Computed values

With PBEsol, we obtain for ordered InSb0.5As0.5 in No. 115 a volume per atom of 31.3 A^3/atom.